DFT results

(110) Sr2Sn2Bi surface (Cmmm), 4.4 Å film by r²SCAN+SOC => work function 3.3 eV
Mn3Ga2Al2 (C2/m), (100) surface, 12.1 Å film by PBEsol => work function 4.4 eV
(100) NbNiAl2 surface (I-4m2), 7.5 Å film by PBEsol => work function 4.1 eV
(100) FePtCu surface (Imm2), 6.7 Å film by TASK => work function 4.2 eV
Pd2AgCu3 (P4/mmm), (101) surface, 11.4 Å film by r²SCAN+rVV10+SOC => work function 4.6 eV
TaTe3 (P2_1/m), two-dimensional structure, 1 layer by TASK => work function 4.3 eV
(001) NbMoSi surface (Pnma), 16.1 Å film by HSE12s => work function 4.5 eV
(001) Ru4Ni3 surface (C2/m), 15.2 Å film by PBEsol => work function 4.8 eV
(10-10) HfCoAl surface (P-62m), 11.8 Å film by BLYP => work function 3.7 eV
Ta3WC3 (R3m), (11-20) surface, 6.1 Å film by HSE06 => work function 4.0 eV
Hf3Ti2S4Se6, neutral Ti vacancy (next to 4 S and 2 Se) in a sheet, 30-atom cell by TASK (remark: doubtful: the cell, or its vacuum, may be too small for this result) => work function 6.4 eV
(100) Ta2Pd surface (Fmmm), 12.7 Å film by HSE06 => work function 3.9 eV